Simulation summary

With r²SCAN, we obtain for Nb2IrRh in P4/mmm a lattice constant a of 4.040 Å and a lattice constant c of 3.857 Å. With r²SCAN, we obtain for Ca3Mg2Cu2P4 in P-3m1 a lattice constant a of 4.105 Å and a lattice constant c of 14.84 Å. Calculations on tetragonal Y2PtAg in P4/mmm with r²SCAN yield a lattice constant a of 3.544 Å and a lattice constant c of 7.150 Å. Calculations on bromine at the iodine position (BrI) (site 3 of 3) in monoclinic NbOI3 in C2 (16.7% Br) with r²SCAN+rVV10 yield a lattice constant a of 14.32 Å, a lattice constant b of 3.926 Å, a lattice constant c of 12.37 Å, a mean distance from the doped site to its nearest neighbour of 2.458 Å and a change in volume per atom of -2.637 %. Calculations on molybdenum at the manganese position (MoMn) in tetragonal MnGa2 in P4/mmm (25% Mo) with r²SCAN yield a lattice constant a of 4.375 Å, a lattice constant c of 2.742 Å, a mean distance from the doped site to its 10 nearest neighbours of 2.632 Å and a change in volume per atom of 7.340 %. With r²SCAN, we obtain for orthorhombic Ga3AlSb4 in Amm2 a lattice constant a of 4.349 Å, a lattice constant b of 8.694 Å, a lattice constant c of 12.28 Å, a density of 5.172 g/cm³, a mean distance to the nearest neighbour of 2.658 Å and a mean distance from Sb to its 4 nearest neighbours of 2.661 Å. With GGA-PBEsol, we obtain for cobalt at the nickel position (CoNi) in cubic MnNiSn in F-43m (1 in 8) a lattice constant a of 5.779 Å, a mean distance from the doped site to its 8 nearest neighbours of 2.487 Å and a change in volume per atom of -0.240 %. With r²SCAN, we obtain for tetragonal SnGe9 in I-4m2 a lattice constant a of 4.075 Å and a lattice constant c of 28.91 Å.